Computed values

- Ba4SbBr5(110) (C2/m, No. 12), 19.0 Å slab: DFT (LDA) calculated bandgap 1.36 eV
- LaAuSn (P63mc, No. 186): HSE03 calculated bandgap 0.00 eV